compound; system; functional; remark; μ_cell(after adsorption) − μ_cell(before adsorption), positive for the positive end outward [e Å]; adsorption-energy ZPE correction [eV]; ΔS_ads^harm at 250 °C, 1 bar [J/(mol K)]
dried non-crystalline SiO₂ featuring exposed, strained Si sites and free OH groups at an areal density of 1.4 nm⁻²; MoCl5 adsorbed, 1.45 nm² cell; r2SCAN+rVV10; "one patch of a glass that a learned potential made; the slab has a lower form"; 0.17; 0.03; -197
amorphous Al2O3 with 7.2 OH per nm²; (1,3-cyclohexadiene)(p-cymene)ruthenium adsorbed, 1.11 nm² cell; r2SCAN+rVV10; "includes a surface proton's move; one patch of a glass that a learned potential made; the slab has a lower form"; 0.19; 0.03; -203
a-Si₃N₄ slab terminated by NH₂ (4.3 nm⁻²) and NH (4.3 nm⁻²); butylamine adsorbed, 1.16 nm² cell; r2SCAN+rVV10; "one patch of a glass that a learned potential made; the slab has a lower form"; 0.19; 0.11; -195